PBE0-D3(BJ)/SMD//B3LYP-D4 gives the aqueous cleavage of the Si-N bond of Si(NH2)3-NHSiF3 (a cluster model of silicon nitride) by F⁻ (3 further explicit waters, etchant at 1 mol/L, associative path) (remark: this method missed its lab check; ωB97M-V's Si-N barriers are far below those from measured etch rates) an effective activation Gibbs energy at 25 °C (maximum rise above the lowest preceding minimum, reactants included) of 76.8 kJ/mol and a log10(k_Eyring/s⁻¹) per bond at 25 °C with 1 mol/L etchant of -0.7.

rev-vdW-DF2//r²SCAN+rVV10 predicts that the reaction MoCl5 → MoCl4* + Cl* on OH-terminated wz-CoO(0001), 5.7 bridge-bonded OH per nm², a model for cobalt's native oxide (slab cell with a surface area of 1.40 nm²) (remark: r2SCAN+rVV10 missed its lab check on barriers; a higher saddle may lie on the way; a lower path may exist; other bonds change too; this method nearly closes the oxide's gap) has a transition-state energy relative to the separated reactants of -3.72 eV.

PBEsol gives layered hexagonal (held flat) Al0.67Sc0.33N with La on 8.33% of the cation sites (clamped to the wurtzite phase's (0001) plane at +3% biaxial strain, one quasi-random Al28Sc16La4N48 cell) (remark: not checked against measurements) a lattice constant a of 3.433 Å and a c-axis length of 4.507 Å.

harmonic transition-state theory on RPBE//rev-vdW-DF2 gives the reaction cyclo[CCCHCHCH]* → CCHCHCHC* on Si-terminated C49-TiSi2(021) (axes a < c < b) (remark: a much lower path may exist) a 200 °C forward rate constant, log10(k/s⁻¹) of 1.0, a 300 °C forward rate constant, log10(k/s⁻¹) of 3.3, a 400 °C forward rate constant, log10(k/s⁻¹) of 4.9 and a log10 kr (s⁻¹) for the reverse reaction at 300 °C of 4.1.

LDA predicts that polar orthorhombic (Pca21) Hf0.5Zr0.5O2 with Ti on 6.25% of the cation sites ((001) film at -1% biaxial strain, one quasi-random Hf15Zr15Ti2O64 cell, single domain, axis 1 the long one and 3 along the polarization as counted from fluorite) (remark: not checked against measurements) has a piezoelectric stress coefficient e33 of -1.34 C/m², a piezoelectric stress coefficient e31 of -1.14 C/m², a piezoelectric stress coefficient e32 of -1.65 C/m², a piezoelectric stress coefficient e15 of -0.15 C/m² and a piezoelectric stress coefficient e24 of 0.88 C/m².

HSE06 predicts that a copper-on-gallium substitution (CuGa) in zinc-blende GaP (remark: this method missed its lab check on levels) has an E_ZPL (electron capture, initial charge -1) of 1.37 eV, a Franck–Condon relaxation energy on electron trapping by the -1 charge state of 0.16 eV, a mean phonon energy of the q → q − 1 electron-capture transition with q = -1 of 32 meV, a lower bound on the Huang–Rhys factor S for electron capture in charge state -1 of 5.1, a classical barrier for electron capture by multiphonon emission at a center of charge -1 of 2.25 eV and a luminescence peak if a centre of charge -1 captures an electron radiatively of 1.21 eV.

HSE06 (relaxed in HSE06) gives amorphous In-Zn-O (In:Zn = 1:5) containing one interstitial N2 molecule (at a site beside a void where it rests at charge 0 as an N2 molecule, with N bonded to Zn at 2.26 Å, and N bonded to Zn at 2.44 Å, Fermi level at the conduction band minimum, against N2 gas) (remark: a learned potential made the glass; not checked against measurements; without dispersion; one site in one model; includes a lasting rearrangement of the glass) a formation energy of the defect in the 0 charge state of 1.70 eV.

RPBE//rev-vdW-DF2 gives IrH(CO)2* on Ir(111) (remark: the same calculation in rev-vdW-DF2 missed its lab check) an energy of formation from Ir(s), CH4(g), H2O(g) and H2(g) of 2.86 eV.

r²SCAN-D4//ωB97X-D3(BJ) gives the reactant complex of the gas-phase reaction Hf(CH3)2Cp2 + Si(O)(OSiH3)2 → Hf(OSi(CH3)(OSiH3)2)(CH3)Cp2 (singlet; second reactant: a molecular model of a silanone, which is an Si=O; surface modeled: silica) (remark: not checked against measurements) a relative enthalpy ΔH at 298 K (isolated reactants taken as zero) of -93.2 kJ/mol.

CCSD(T)//ωB97X-D3(BJ) gives vapor-phase SnH2(OH)2 splitting into neutral SnH2(OH) and OH fragments (remark: not checked against measurements) a BDE(0 K) of 4.03 eV.

rev-vdW-DF2 predicts that the reaction CH2NCH* → CH2NC* + H* on N-terminated ε-TaN(10-11) (remark: this method missed its lab check; the barrier may be too low, as DFT didn't follow the whole path) has an activation barrier relative to the adsorbed reactant of 1.22 eV.

HSE06 on r²SCAN+rVV10 geometries gives a free-standing (001) film of 6 cation layers cut from polar orthorhombic (Pca21) ZrO2 (polar axis c, with 4 H2O taken up on each face per 27 Å² cell, faces named by its polarization as cut) (remark: not checked against measurements; the film left that phase as it relaxed, and what it became depends on the search; some molecules are loosely bound and turn easily; sensitive to the arrangement of H; the k-mesh can miss a band edge) an ionisation energy EI on the P+ side of 6.11 eV, an ionization energy (IE) at the face with negative polarization charge of 7.65 eV, an electron affinity of the positive polar surface of 1.08 eV, an electron affinity (negative polarization face) of 2.61 eV and a calculated bandgap energy (counting any surface states) of 5.03 eV.

r²SCAN-D4//ωB97X-D3(BJ) predicts that the electron-induced heterolytic cleavage CHBr3 → CBr3⁺ + H⁻ in the gas phase (remark: not checked against measurements) has a thermochemical threshold Eth(0 K) of 10.83 eV.

r²SCAN+rVV10 gives the reaction Y-O + HF → Y-F + H-O of one molecule with one Y-O bond in Y2Si2O7 glass (at one 2.41 Å bond picked for a low transition state, with the attacked Y bonded to 8 O, and the leaving O to 1 Si and 3 Y at angles of 96°, 101° and 151° to the bond, in the product) (remark: a learned potential made the glass; other bonds change too; the molecule falls apart with no barrier; the attacked bond doesn't fully break) a distance between the attacked Y and the leaving O of 2.45 Å, a d(Y–F) between the attacked atom and the F from the molecule of 2.18 Å, a F–H distance (F from the molecule, H the transferred atom) of 2.50 Å and a d(O_leaving–H_transferred) of 1.00 Å.

HSE06 gives Cu on Hf's site in HfZrO4 [Pc] (polar orthorhombic phase, Hf and Zr in alternate (001) planes, charge -2, spin 1/2, about C1 symmetry, nucleus: Zr with 7 O at 2.02 to 2.37 Å, 3.62 Å from the atom with the most spin) (remark: hardly checked against measurements for such a metal; the isotropic part is numerically unsure by about 3 MHz; the isotropic part lacks core polarization) a ⁹¹Zr hyperfine interaction tensor eigenvalue closest to zero of -0.93 MHz, a ⁹¹Zr principal hyperfine coupling constant of intermediate magnitude of -1.15 MHz and a zirconium-91 principal hyperfine coupling (largest in magnitude) of -2.01 MHz.

CCSD(T) with measured sublimation enthalpies and rev-vdW-DF2's formation energy of the solid predicts that the reaction 3 Rh(CH2CHCH2)(CO)2(g) + 2 Si2H6(g) → Rh3Si4(s) + 3 CH3CHCH2(g) + 6 CO(g) + 9/2 H2(g) has a 298 K reaction enthalpy of -6.50 eV.